Calculated properties

Formula, System, Functional, Remark, Isotropic ¹⁷⁷Hf hyperfine coupling a [MHz], Axial ¹⁷⁷Hf hyperfine coupling b (A∥ = a + 2b) [MHz]
m-hafnium(IV) oxide, "Ca-for-Hf substitution neighboring Cu in an interstitial position, charge +2, spin 1/2, about C1 symmetry, nucleus: Hf with 7 O at 2.05 to 2.21 Å, 3.54 Å from the atom with the most spin, mean of 2 alike", HSE06, the isotropic part lacks core polarization, -9.73, 0.47